Calculated properties

Formula  Space group  Case  Theory  Formation enthalpy [eV/atom]  lab value
AgNiLu$_2$  Fm$\bar{3}$m, No. 225  -  r²SCAN  -0.31  -
AgPd$_{14}$Sb  P4/mmm, No. 123  -  BEEF-vdW  -0.12  -
Zr$_2$ScN$_3$  C2/m, No. 12  -  r²SCAN  -2.05  -
ordered CuIn$_{0.875}$Ga$_{0.125}$SeS  C2, No. 5  -  r²SCANh  -0.65  -
InCd$_2$AgS$_4$  Pmn2$_1$, No. 31  -  HSE06+D3  -0.64  -
B2 CoGa  Pm-3m  no spin  r²SCAN  -0.16  CoGa (B2, Pm-3m): formation enthalpy = -71 kJ/mol
TiNF  Pmmn, No. 59  -  vdW-DF-cx  -2.34  -
Sn$_5$Ca$_3$Li$_6$  Immm, No. 71  -  r²SCAN  -0.52  -
MgHfS$_3$O$_{12}$  R3c, No. 161  -  r²SCAN  -2.11  -
La7MnTa8O8N16  P1  -  HSE  -1.93  -
Zr$_3$S  Cmcm, No. 63  -  r²SCAN+rVV10  -0.94  -
Nb$_2$Ta$_3$Ti  Cmmm, No. 65  -  r²SCAN  0.04  -
AlZn$_2$AgSe$_4$  I$\bar{4}$2m, No. 121  -  r²SCAN  -0.79  -
Zr$_6$InN$_4$  Cmcm, No. 63  -  LDA  -1.62  -
Sn$_3$Nb$_{13}$  Pmmm, No. 47  NM calculation  r²SCAN  -0.19  -
MgLiBN$_2$  I$\bar{4}$m2, No. 119  -  r²SCAN  -1.08  -
CaH(BH4)  Pmn21  -  r²SCAN  -0.44  -
Zr$_2$O$_9$P$_2$  Cmce, No. 64  -  r²SCAN+rVV10  -3.12  -
Sc$_6$BiSe$_3$  P2$_1$/m, No. 11  -  r²SCAN  -1.20  -
Ce3Th4O14  C2/m  -  HSE  -3.78  -
Li5YS4  P2/m  -  r²SCANh  -1.77  -
SnBe$_7$Cd$_{24}$O$_{32}$  Cm, No. 8  -  HSE  -1.37  -
LiCu7Zn16Al8S32  I-42m  -  B3LYP  -1.09  -
ordered Mg$_{0.75}$Zn$_{0.25}$S  Pm$\bar{3}$m, No. 221  -  r²SCAN  -1.42  -
ordered ZnTe$_{0.25}$Se$_{0.75}$  I$\bar{4}$2m, No. 121  -  r²SCAN  -0.77  -
FeSbTe  P2$_1$/c, No. 14  -  r²SCAN+rVV10  0.00  -
WV$_8$Bi$_7$O$_{32}$  P1, No. 1  -  r²SCAN  -2.10  -
Zr$_2$YN$_3$  P$\bar{3}$m1, No. 164  -  r²SCAN+rVV10  -2.04  -
wurtzite GaN  P63mc  -  r²SCAN  -0.63  formation enthalpy = -160 kJ/mol, or -0.85 eV/atom
TaAs  I4$_1$md, No. 109  -  r²SCAN  -0.63  -
Zn$_3$Au$_4$Ca$_2$  Cmcm, No. 63  -  r²SCAN  -0.54  -
CdPo  F$\bar{4}$3m, No. 216  -  r²SCAN  -0.37  -